formula  symmetry  method  result
CaTeBrF  P2221  r²SCAN+rVV10  energy of formation -2.4 eV/atom
cubic MgPd₆GaB  F4̄3m  DFT-r2SCAN  net moment 0.0 μB/atom
orthorhombic CaBeSi₂  Cmcm  r²SCAN+rVV10  density 2.60 g/cm³; energy above competing phases 67 meV/atom; cohesive energy 4.23 eV/atom; states at Fermi level 0.20 per eV per atom
rhombohedral Bi₂TeI  R3̄m  optB86b-vdW  volume 38 Å³/atom